{"formula": "cubic Ba2 O6 Ta1 Y1", "sg": "Fm3̄m", "xc": "DFT (PBEsol)", "V/N [Å³ per atom]": 14.9}
{"formula": "tetragonal B2 Fe5 Si1", "sg": "I4/mcm", "case": "under biaxial strain of -2.4% in the (001) plane", "xc": "DFT (PBE)", "V/N [Å³ per atom]": 9.5}
{"formula": "tetragonal O6 Pb2 Sn1 Ti1", "sg": "P4/mmm", "xc": "DFT (PBEsol)", "V/N [Å³ per atom]": 12.8}
{"formula": "orthorhombic O4 Si1 Sn1", "sg": "Pmmm", "case": "under 20 GPa", "xc": "PET-OMAD-S (machine-learned potential)", "V/N [Å³ per atom]": 9.4}